First-principles data

HgAsO3(20-21) [P-31m] by r2SCAN => surface energy per unit area 0.57 J/m^2
K2AgVS4 [Fddd] by r2SCAN => enthalpy of formation -1.12 eV per atom
InGaSnO5 [Pnma] by HSE06 => magnetic moment 0.00 μ_B/atom
CsAg2AuTe2 [C2/m] by HSE06 => calculated minimum direct energy gap 1.09 eV
Cd3Te2Se(001) [I-4m2] by r²SCAN+rVV10 => surface energy per unit area 0.45 J/m^2
ZnScCrS4 [Imma] by r2SCAN => rigidity modulus 40 GPa, elastic modulus (E) 103 GPa
In5As3S3 [Pmm2] by r2SCAN => magnetic moment 0.00 μ_B/atom
Zn15Hf16RuO48 [P1] by r2SCAN => enthalpy of formation -2.83 eV per atom
Na2SnSe3 [P21/c], (100) surface by r2SCAN => VBM depth below vacuum 4.87 eV
BaCa(CO3)2 [P21/m], (10-1) surface by r²SCAN+rVV10 => surface energy per unit area 0.68 J/m^2
Ga2AsSe [P4/mmm] by r2SCAN => average volume per atom 19.5 Å³/atom
Fe(N2H5)2(SO4)2 [P-1] by r²SCAN+rVV10 => largest local moment 3.44 μB, saturation magnetic polarisation Js 0.00 T, energy gain of the FM state over the most stable alternative spin configuration -5 meV per magnetic atom
Sc2GeTe4 [C2/m] by the study of doping limits (r²SCAN, against HSE06's band edges) => n-type Fermi-level pinning position below the conduction band edge 0.68 eV, lowest Fermi level attainable by p-type doping, referenced to the VBM 0.40 eV, min(n-type doping limit below CBM, p-type doping limit above VBM) 0.40 eV
BaSn(AsO4)2 [C2/m] by r2SCAN => depth of the in-gap state of the self-trapped hole 2.34 eV, stabilisation energy of the self-trapped hole relative to the delocalised hole 0.921 eV
AgZn4 [P2_1/m] by r2SCAN => magnetic moment 0.00 μ_B/atom
HfSi2 [P6422] by r2SCAN => compression modulus 144 GPa